Computed values

Within RPBE + defect scattering theory, the point defect Al_Ta in Ta (Im-3m) is found to have a Δρ0/c in the dilute limit of 5.54 μΩ cm per at.%.
Within r²SCAN, a single Cu impurity atom in glassy SiO2 with 1 OH group to 6 Si (q = +1, midgap Fermi level, mean over the most stable site in each supercell) (remark: not checked against measurements; the glass is a bond-switching model) is found to have a dissolution energy relative to bulk Cu of 1.59 eV and a solution energy referenced to the isolated Cu atom of -2.30 eV.
Within r²SCAN, the (11-20) facet of GeTe (R3m) (polar rhombohedral structure, 16.8 Å slab, relaxed in the 1×1 cell, cut between atomic planes 2.09 Å apart, with Ge and Te outermost on both sides, for the Ge atom 0.24 Å below the outermost atom) is found to have an out-of-plane displacement Δz from the bulk site (positive outward) of -0.24 Å, an in-plane displacement from the bulk position of 0.35 Å, a partial charge from Bader analysis of 0.39 e and a shortest Ge-Te interatomic distance of 2.652 Å.
Within optB88-vdW//r2SCAN+rVV10, the reaction [C6H15O3Si]* + Hf(NMe2)4 → NMe2* + [C6H15O3Si]Hf(NMe2)3* (Hf(NMe2)4 = tetrakis(dimethylamido)hafnium) at a full inhibitor layer of trimethoxy(propyl)silane (bound by Si(nPr)(OMe)3 → SiC6H15O3* + ½ H2; 1.9 per nm²) on bare Ru(0001) (1.57 nm² cell) (remark: not checked against measurements; an unconfirmed saddle) is found to have a ΔETS (vs. separated reactants) of 1.07 eV and a surface reaction barrier starting from the adsorbed state of 2.03 eV.
The reaction Zr(acac)* + F* + Hacac(g) → Zr(acac)2* + HF(g) at a top Zr atom (originally bonded to 6 F) on amorphous ZrF4 (1.39 nm² surface cell) was studied in r2SCAN+rVV10 (remark: not checked against measurements; a state may be metastable; crowded by its periodic images; one site of one small amorphous model), where its ligand uptake energy (negative = exothermic) equals -0.54 eV.
Within LAK on r2SCAN geometries, an O atom (bonded to 1 In, 1 Ga and 1 Zn; 3.15 Å from the defect) at an O vacancy holding two H (charge +2; as one H on metal and a hydroxyl; the missing O was bonded to 2 In and 2 Zn; nearest metals In at 2.0 Å, Zn at 2.2 Å, In at 2.4 Å, Zn at 2.7 Å and Zn at 3.1 Å) in amorphous phase of In-Ga-Zn-O with 3:1:1 cation stoichiometry (remark: such values missed their lab check; a learned potential made the glass) is found to have a NQCC C_Q for ¹⁷O of 3.81 MHz.
The point defect Cl_O in wurtzite BeO (P63mc) was studied in DD-RSH-CAM (remark: this method missed its lab check), where its maximum stable charge state, q_max equals 1 e and its lowest stable defect charge state equals -1 e.
As on Ga's site with added H near the interface of Al2O3 on As-terminated In0.5Ga0.5As(001) (8.3 Å below the upper Al2O3/As-terminated In0.5Ga0.5As(001) interface (interface 1), in the In0.5Ga0.5As) was studied in HSE06 (remark: one site in one model; shallow levels aren't counted; the passivant doesn't stay bonded at the defect), where its stable charge state q for EF anywhere in the In0.5Ga0.5As band gap equals 1 e.
Within r2SCAN with HSE06 band edges, Hf on Si's site in zinc-blende GeSi (F-43m) (in the growth that favours it most, with chemical potentials relative to the elements of -1.72 eV for Hf and 0 eV for Si) (remark: not checked against measurements) is found to have a charge-state +1 formation energy (EF at the VB maximum) of 3.80 eV, a charge-state 0 formation energy (EF at the VB maximum) of 3.88 eV, a charge-state -1 formation energy (EF at the VB maximum) of 5.20 eV and an energy of defect formation with the Fermi level at the gap centre of 3.88 eV.
Within PBEsol, V on Al's site in NiAl (Pm-3m) (remark: not checked against measurements) is found to have a ΔEf relative to the most stable V site (Ni-rich limit set by E_f = 0 for a native defect) of 0.00 eV, a ΔEf relative to the most stable V site (Al-rich limit set by E_f = 0 for a native defect) of 0.31 eV and a relative formation energy of V (most stable site = 0) at chemical potentials midway between the two limits of 0.00 eV.
Within r²SCAN, Al (Fm-3m) (fully relaxed (111)[-1-12] shear deformation) is found to have a shear stress (true) at 1.4% applied shear strain of 0.58 GPa, a shear stress (true) at 3.5% applied shear strain of 1.47 GPa, a shear stress (true) at 7% applied shear strain of 2.97 GPa, a shear stress (true) at 10.5% applied shear strain of 4.48 GPa and a shear stress (true) at 14% applied shear strain of 5.70 GPa.
the gas-phase RuOF4 + CH3 abstraction product complex before separation into RuOF3 and CH3F (doublet state) was studied in ωB97M-V//ωB97X-D3(BJ) (remark: not checked against measurements), where its ΔH_298 with respect to the isolated reactants equals -252.1 kJ/mol.
Within LAK on r2SCAN geometries, a Ga atom (bonded to 4 O; 3.07 Å from the defect) at an O vacancy holding one H (charge +1; as H on metal; the missing O was bonded to 2 In and 2 Zn; nearest metals Zn at 1.9 Å, In at 2.1 Å, In at 2.9 Å, Zn at 3.1 Å and Ga at 3.1 Å) in amorphous phase of In-Ga-Zn-O with 3:1:2 cation stoichiometry (remark: such values missed their lab check; a learned potential made the glass) is found to have a NQCC C_Q for Ga-71 of 15.6 MHz.
a free-standing ZrO2 slab (parent phase: monoclinic P21/c, orientation: (001), cation layers: 6) (NH groups replacing surface oxygen one for one, 2 per 27 Å² on each face) was studied in r2SCAN+rVV10 (remark: not checked against measurements), where its relative change in interlayer spacing from the bulk value for cation layers 1 and 2 (layer 1 at the surface, mean of the two faces) equals -2.3 %, its relative change in interlayer spacing from the bulk value for cation layers 2 and 3 (layer 1 at the surface, mean of the two faces) equals 1.1 % and its relative change in interlayer spacing from the bulk value for cation layers 3 and 4 (layer 1 at the surface, mean of the two faces) equals 1.2 %.
Within a collision-limit estimate on ωB97M-V//PBE0-D3(BJ), the gas-phase reaction Cr(PF3)5 → Cr(PF3)4 + PF3 (remark: not checked against measurements) is found to have an upper-limit estimate of log10(k∞ / s⁻¹) at T = 200 °C of 1.0, an upper-limit estimate of log10(k∞ / s⁻¹) at T = 300 °C of 4.0 and an upper-limit estimate of log10(k∞ / s⁻¹) at T = 400 °C of 6.1.
the reaction Mo(PhMe)2(g) + 28 N2O(g) → Mo(s) + 14 CO2(g) + 8 H2(g) + 28 N2(g) was studied in r2SCAN+rVV10//rev-vdW-DF2 (remark: this method missed its lab check, putting depositions too far uphill), where its ΔEel for the reaction equals -65.67 eV, its free energy change of the reaction at 200 °C, 1 bar of each gas equals -82.46 eV, its free energy change of the reaction at 300 °C, 1 bar of each gas equals -85.41 eV and its free energy change of the reaction at 400 °C, 1 bar of each gas equals -88.44 eV.
Within scalar-relativistic Hartree-Fock, an isolated neutral O–P atom pair (lowest state identified, spin-unrestricted SCF) (remark: unlike r2SCAN's) is found to have a N↑ − N↓ at 0.15 Å separation of 3.
Within r²SCAN, a freestanding 0.47-nm-thick (111)-oriented thin film of Al3Sc (Pm-3m) (conduction along [1-21] at 300 K, 2 atomic planes thick) (remark: not checked against measurements) is found to have a ballistic conductance per unit width G/W of 5.21 G₀/nm, a ballistic electrical conductance divided by cross-section area of 0.855 ×10¹⁵ S/m², an area-normalized ballistic conductance relative to bulk of 1.52 and a conductivity ratio σ/σ_bulk assuming equal, constant relaxation times of 0.763.
Br⁻ production by DEA to gas-phase GeBrI with GeI as the neutral fragment was studied in r2SCAN-D4//ωB97X-D3(BJ) (remark: not checked against measurements), where its thermochemical threshold at 0 K equals 0.11 eV.
Within HSE06 (partly with r2SCAN force constants) + T-matrix and Boltzmann transport, the point defect Zr_Si in diamond cubic Si (Fd-3m) (charge q = 0, with off-site relaxation of Zr, n_def = 1×10²⁰ cm⁻³, T = 300 K, relaxation-time approx.) (remark: the same calculation in r2SCAN missed its lab check; from a small supercell, whose images affect the defect strongly) is found to have an upper cutoff frequency for 50% of the cumulative phonon thermal conductivity of 1.1 THz and a phonon MFP at 50% thermal conductivity accumulation of 2300 nm.
an isolated pair of neutral N and P atoms (lowest electronic state found, spin-unrestricted) was studied in scalar-relativistic LDA (remark: unlike r2SCAN's), where its N↑ − N↓ at 0.1 Å separation equals 2.
The reaction MoOCl4* + H2 → MoHOCl3* + HCl on amorphous Al2O3 with 7.2 OH per nm², carrying the product of MoCl5 → MoCl4* + Cl* (with one of the surface's O pulled off it and onto the Mo in the product's settled form, so that the unit has no bond to the surface) (1.11 nm² surface unit cell, gas-phase pressure of 10 Pa) was studied in transition-state theory on ωB97M-V//r2SCAN+rVV10 (remark: not checked against measurements; one patch of a glass that a learned potential made; the precursor's own reaction is doubtful; the slab has a lower form), where its log10(k_rev/s⁻¹) at 250 °C equals 10.0.
Within HISS, the point defect C_i in beta-Ga2O3 (C2/m) (spin-polarized, total moment 1 μB at charge state +3 and 0 μB at charge state +2, not the lowest-energy structure but a metastable one at charge state +2) (remark: one charge is never the lowest (negative U)) is found to have a ΔQ in the one-dimensional configuration coordinate diagram (+3/+2) of 5.70 amu^½ Å and a largest atom displacement on changing charge state, +3/+2 of 0.66 Å.
Within HSE06 on r2SCAN geometries, an O atom (bonded to 1 In, 1 Ga and 1 Zn; 3.27 Å from the defect) at interstitial H (charge +1; as a hydroxyl; nearest metals Zn at 2.3 Å, Ga at 2.4 Å, Ga at 2.7 Å, Zn at 2.8 Å and Zn at 3.2 Å) in amorphous phase of In-Ga-Zn-O with 1:1:4 cation stoichiometry (remark: such values missed their lab check; a learned potential made the glass; includes a lasting rearrangement of the glass) is found to have a NQCC C_Q for ¹⁷O of 5.84 MHz.